[transition-state theory on RPBE with r2SCAN+rVV10's prefactor] single Ru adatom on the W(110) surface whose outermost layer is one-quarter Ag (remark: not checked against measurements; the added element's arrangement is assumed; the prefactor is assumed, and may be tenfold off): per-path rate constant for adatom exchange with a surface atom at 25 °C = 3.3e-10 s⁻¹, per-path rate constant for adatom exchange with a surface atom at 100 °C = 9.2e-06 s⁻¹, per-path rate constant for adatom exchange with a surface atom at 250 °C = 1.1 s⁻¹, per-path rate constant for adatom exchange with a surface atom at 400 °C = 680 s⁻¹
[r2SCAN+rVV10//rev-vdW-DF2] AlH(CH3) surface species on an Al3Ta(110) slab with aluminum termination (remark: the same calculation in rev-vdW-DF2 missed its lab check): formation energy relative to Al(s) and CH4(g) = 0.01 eV
[rev-vdW-DF2//r2SCAN+rVV10] a-Si3N4 with an areal density of 4.3 per nm² for NH2 and 4.3 per nm² for NH, reaction N-H* + HfCpCl3 → N-HfCl3* + CpH (HfCpCl3 = trichloro(cyclopentadienyl)hafnium), 1.16 nm² cell (remark: not checked against measurements; its edge-sharing tetrahedra may be unusually reactive; one patch of a glass that a learned potential made; the slab has a lower form): reaction energy from the separated reactants to the adsorbed products = -0.60 eV, overall energy change of reaction from isolated reactants to isolated products = -0.20 eV, product desorption energy = 0.40 eV
[r2SCAN meta-GGA] diamond cubic Si (Fd-3m, no. 227), Pt_i defect, in the lowest form on its migration path (remark: this method missed its lab check): defect relaxation volume for q = 0 = 14.0 Å3
[rev-vdW-DF2] adsorbate-free Mo(110) surface, ordered monolayer of the amine C18H39N (R-NH2 → RNH2*, R = octadecyl), 4.09 molecules per nm², 2 per cell (remark: this kind of calculation missed its lab check; such changes were mostly too negative): work function shift relative to the uncoated surface = -2.51 eV
[r2SCAN + spin-orbit coupling] Ba4Bi3 (I-43d, no. 220), r2SCAN structure (remark: without dispersion, so weakly bound layers or chains may lie too far apart): average Fermi velocity = 2.47 ×10⁵ m/s
[r2SCAN+rVV10] a free-standing (100) film of 6 cation layers cut from polar orthorhombic (Pca21) HfO2, polar axis c, with 1 × (O added as a peroxide) on each face per 25 Å² cell (remark: not checked against measurements): effective co-ordination number of cation layer 1, counting inwards from each face and averaging the two = 5.9, effective co-ordination number of cation layer 2, counting inwards from each face and averaging the two = 6.4, effective co-ordination number of cation layer 3, counting inwards from each face and averaging the two = 6.6
[HSE06+rVV10 on r2SCAN+rVV10 geometries] one Mo adatom on free-standing monolayer 1H-MoS2 with two S vacancies, one per face at the closest possible separation, under 2% biaxial tensile strain (remark: the same calculation in r2SCAN+rVV10 missed its lab check): adsorption energy at the most stable site, relative to the isolated atom (positive = bound) = 4.30 eV, energy at the top of the pass-through barrier, relative to the atom far from the sheet = -2.50 eV, energy at the most stable site relative to an adatom on the pristine sheet = -2.82 eV, energy change from an adatom on the pristine sheet to the transition state for crossing the sheet = -1.02 eV
[r2SCAN meta-GGA] BN (F-43m, no. 216), in tension along [100], other stresses relaxed (remark: past the first instability in r2SCAN): shortest B–N bond length at peak stress among bonds present in the unstrained crystal = 1.84 Å, d_max(B–N) at peak stress over pairs that are neighbors at zero strain = 1.84 Å
[optB86b-vdW on r2SCAN geometries] WC (P-6m2, no. 187), Ag_W defect (remark: not checked against measurements): dissolution energy of Ag with elemental bulk Ag and W as reference states = 5.67 eV
[rev-vdW-DF2] atomic H adsorbed on Al/Ni-terminated NiAl(110) precovered with 4.3 CN per nm², 0.94 nm² cell (remark: the search may have missed a lower arrangement of the layer): shortest H–Ni bond length between adsorbate and surface = 1.69 Å, shortest H–Al bond length between adsorbate and surface = 1.94 Å
[r2SCAN meta-GGA] V_O in a-In-Zn-O (In:Zn = 1:5), mean over samples (remark: a learned potential made the glass; not checked against measurements): Em (long-range, from the deepest site), q = +2 = 1.24 eV
[r2SCAN ΔSCF on r2SCAN+rVV10 geometries] bare Co(0001) slab, surface Co atom (bonded to 9 Co, and to 2 Si of the adsorbate; 0.1 Å above the adsorbate-free surface's top heavy atom) beside reacted Si2H6 (split into H4Si2 (on Co) and 2 × H (on Co)), coverage 1.19 per nm² (remark: its lab check passed, but had no case like this; its calibration, in a metal, may not carry over; other products may be lower; about the mean of a spin-split line): Co 2p3/2 binding energy (referenced to the Fermi level, calibrated to one measured line) = 778.48 eV
[r2SCAN meta-GGA] ceria (CeO2) (Fm-3m, no. 225), Ti_i defect: dNN(Ti–O) at q = +2 = 2.21 Å
[r2SCAN meta-GGA] low-density a-InGaZnO4 model with ρ = 5.53 g·cm⁻³, O atom (bonded to 1 In, 1 Ga and 1 Zn; 3.21 Å from the defect) at an O vacancy (charge 0; the missing O was bonded to 1 In, 1 Ga and 1 Zn; nearest metals Zn at 2.2 Å, In at 2.2 Å, Ga at 2.6 Å, Zn at 3.2 Å and Zn at 3.3 Å) (remark: not checked against measurements; a learned potential made the glass; it may ionize in a larger cell; with the core hole its sign may differ): O 1s binding energy shift in the initial-state approximation, relative to the O mean in the pristine film = 0.05 eV, initial-state chemical shift of the O 1s XPS binding energy from the same atom's defect-free value = 0.13 eV
[LC-ωPBE-D3(BJ)/SMD//B3LYP-D4] In-O bond breaking by H2O2(aq), without O-O scission, in In2O3 modeled as an In(OH)2(H2O)-OIn(OH)2(H2O) cluster, 3 further explicit waters, etchant at 1 mol/L, a path on which the metal first binds the new group (remark: this method missed its lab check; includes the metal's uptake of water; the metal may hold too few waters; forms with a further bridge, which can be much lower, were left out): Gibbs free energy of association of the separated reactants into the reactant complex at 25 °C = -31.5 kJ/mol, Gibbs free energy change at 25 °C from the separated reactants to transition state 1 (In-O bond-forming step) = -13.9 kJ/mol, relative Gibbs energy of intermediate 1 (bond intact, new group other than H2O on the metal center, 25 °C, separated reactants = 0) = -23.3 kJ/mol, Gibbs free energy change from the isolated reactants to the second transition state (involving 2 H transfers) at 25 °C = -19.7 kJ/mol, second-intermediate free energy referenced to the free reactants (bond not yet broken, entering group other than water bonded to the metal, 25 °C) = -30.2 kJ/mol, ΔG‡ for In-O bond cleavage via TS3 measured from the separated reactants at 25 °C = 8.1 kJ/mol
[HSE06 hybrid DFT] 4H-SiC (P63mc), O on C's site next to a vacancy of C, 4H polytype, charge -1, spin 1/2, on the hexagonal site of C and the quasi-cubic site of C, about Cs symmetry, nucleus: C with 4 Si at 1.84 to 2.19 Å, 2.19 Å from the atom with the most spin, mean of 2 alike: principal ¹³C hyperfine coupling constant of smallest magnitude = 63.6 MHz, principal ¹³C hyperfine coupling constant of intermediate magnitude = 64.1 MHz, ¹³C hyperfine tensor eigenvalue with the largest absolute value = 77.9 MHz, part of the ¹³C hyperfine constant a_iso due to core-electron spin polarization = -3.99 MHz
[HSE06 on r2SCAN geometries] a-In–Ga–Zn–O with cation ratio In:Ga:Zn = 4:1:1, In atom (bonded to 5 O; 3.00 Å from the defect) at an O vacancy holding one H (charge -1; as H on metal; the missing O was bonded to 4 In; nearest metals Ga at 1.7 Å, In at 1.7 Å, In at 1.8 Å, In at 3.2 Å and Zn at 3.6 Å) (remark: such values missed their lab check, which had only other elements; a learned potential made the glass; it may ionize in a larger cell; metals trap two of the electrons, and in HSE06 such forms are almost never as stable as charge +1; the sign means little, as η is near 1): ¹¹⁵In NQCC (C_Q) = -406 MHz
[HSE06 hybrid DFT] wurtzite GaN (P6_3mc, no. 186), Pb_Ga defect (remark: this charge state isn't settled): dNN(Pb–N) at q = +1 = 2.10 Å, off-center displacement of Pb (charge state +1) = 0.01 Å, dNN(Pb–N) at q = -1 = 2.25 Å, off-center displacement of Pb (charge state -1) = 0.18 Å
[rev-vdW-DF2] Al(CH3CH(CH2)CH3)Cp* → Al(CH3CH(CH2)CH3)* + Cp* on Al/Sc-terminated Al3Sc(111) (* = adsorbed) (remark: this method missed its lab check): Ea from the adsorbed reactant = 0.16 eV
[HSE06 on r2SCAN geometries] amorphous Ga-Zn oxide (Ga:Zn = 5:1), Ga atom (neighbours O at 1.83, 1.87, 1.90 and 1.91 Å; nearest metal Ga at 2.91 Å; 1.85 Å from the defect) at an O vacancy (charge +1; the missing O was bonded to 3 Ga; nearest metals Ga at 1.7 Å, Ga at 1.9 Å, Ga at 2.1 Å, Ga at 2.8 Å and Zn at 3.1 Å) (remark: a learned potential made the glass; this form is never the stable one in HSE06): s-orbital spin population in the atom's PAW sphere = 0.012 electrons, np↑ − np↓ within the atomic PAW sphere = 0.021 electrons, atomic d spin population ρd within the PAW radius = 0.014 electrons
[r2SCAN meta-GGA] oxygen at the Σ5 [001](210) symmetrical tilt grain boundary in fcc copper, interstitial, 1.17 solute atoms per nm²: minimum O-Cu internuclear distance = 1.94 Å, Bader charge of the O solute = -1.11 e, extra boundary-normal displacement of the grains compared with the clean boundary (positive = expansion) = 0.06 Å
[r2SCAN on r2SCAN+rVV10 geometries] amorphous SiO2 with one OH group to six Si (modelled as Si36O75H6), reaction Si-O + HF → Si-F + H-O of one molecule with one Si-O bond, at one 1.62 Å bond picked for a low product, with the attacked Si bonded to 4 O, and the leaving O to 2 Si at an angle of 138° to the bond (remark: barely checked against measurements; the glass is a bond-switching model; probably about 0.2 eV too low, to judge by coupled cluster on molecules): transition-state energy relative to the gas-phase molecule and pristine glass = 0.92 eV, energy barrier relative to the most stable pre-reaction complex at the bond = 1.34 eV
[GGA-PBEsol] ZrO2 in the polar orthorhombic Pca2_1 structure with Y replacing 6.25% and Si replacing 3.12% of the cations, charge-balanced by vacancies on 1.56% of the O sites, stress-free, one quasi-random Zr29Y2SiO63 cell, lowest unconstrained path found for polarization reversal in 32 formula units (remark: not checked against measurements; its saddle is one of uniform reversal): transition-state energy for polarization switching, relative to the initial polar state = 33.9 meV per formula unit
[r2SCAN+rVV10] HfO2 in the polar orthorhombic Pca2_1 structure with La replacing 12.5% and Ti replacing 6.25% of the cations, charge-balanced by vacancies on 3.12% of the O sites, stress-free, one quasi-random Hf26La4Ti2O62 cell (remark: the polar phase is strongly distorted): mean qB(La) = 2.15 e, mean qB(Hf) = 2.72 e, mean qB(Ti) = 2.33 e, mean qB(O) = -1.35 e
[HSE06-D3//r2SCAN+rVV10] adsorbed GeCl4 on hydroxylated alpha-Al2O3(0001), 15.3 bridging OH/nm², coverage 0.73 per nm², intact (remark: not checked against measurements): Ead (negative values indicate attraction to the surface) = -0.61 eV
[r2SCAN+rVV10 on rev-vdW-DF2 geometries] bare rutile TiO2(110), ordered monolayer of the thiol C12H26S (R-SH → RS* + H*, R = dodecyl, H* on a surface anion) (remark: this kind of calculation missed its lab check; sensitive to the slab's thickness; at one density or more, not every molecule is bonded to the surface; at one density or more, protons moved, so the layer isn't quite the equation's product): optimal packing density among 2.61, 3.49 and 5.23 (lowest energy per molecule) = 3.49 molecules/nm²
[GGA-PBEsol] Al3Nb (I4/mmm, no. 139), randomly distributed Al vacancies, D022 structure, 12.0 per 100 lattice sites, or 16% of the Al sites (remark: the lattice partly rebuilt itself on relaxing; a cell changed shape, which a film might not allow; not fully relaxed): typical Nb–Nb nearest-neighbor distance = 3.49 Å, typical dNN(Nb→Al) = 2.64 Å, typical Al–Al nearest-neighbor distance = 2.67 Å
[rev-vdW-DF2] an adatom of K on free-standing monolayer 1T-PtS2 (remark: not checked against measurements): formation enthalpy of the neutral defect with respect to bcc K = -1.31 eV
[r2SCAN + Boltzmann transport with a constant mean free path] HfVP (Pnma, no. 62), r2SCAN structure, axes b < a < c (remark: this method missed its lab check; the bands' parts of the mean Hall coefficient nearly cancel, so unequal scattering could change even its sign): Hall carrier density at 295 K from the absolute value of the average Hall coefficient = 7.12 ×10²² cm⁻³, Hall mobility at 295 K normalized to a 1 nm mean free path = 0.399 cm2/V·s
[r2SCAN+rVV10] α-cristobalite SiO2(101) with 4.9 single silanols per nm², reaction O-H* + HfCp(NMe2)3 → O-Hf(C5H5)(NMe2)2* + HNMe2 (first ligand exchange), 1.63 nm² cell: Bader net atomic charge on the reacting O atom, transition state = -1.54 e, Bader net atomic charge on the reacting H atom, transition state = 0.57 e, Bader net atomic charge on the reacting Hf atom, transition state = 2.35 e, Bader net atomic charge on the reacting N atom, transition state = -1.25 e
[RPBE//r2SCAN+rVV10] H-covered Si0.5Ge0.5(001)-2×1, reaction H* + H* → H2(g) (recombinative desorption) at the two atoms of one dimer (Si-H and Si-H), 2.46 nm² cell (remark: r2SCAN+rVV10 missed its lab check on barriers; one random arrangement of the alloy): energy barrier = 2.49 eV, reverse activation energy from the adsorbed products = 0.73 eV